Calculated properties

1. ordered Hf0.5Zr0.5O2 (P21), Cr(i) center, alloy with ordered site occupancies: DD-RSH-CAM Cr–O nearest-neighbour bond length for charge +5 1.66 Å, Cr–O nearest-neighbour bond length for charge +4 1.81 Å, Cr–O nearest-neighbour bond length for charge +3 1.90 Å, Cr–O nearest-neighbour bond length for charge +2 1.91 Å, Cr–O nearest-neighbour bond length for charge +1 1.93 Å, Cr–O nearest-neighbour bond length for charge 0 1.94 Å